First-principles data

r²SCAN gives Mg2ZnSSe2(100) (#36) (film 18.5 angstroms in thickness) a surface energy of 0.5 J/m2.
r2SCAN+D3(BJ)-ATM gives the (11-20) surface of Mg2Ag3In (P-3m1) (4.7 Å film) a surface energy of 0.9 J/m2.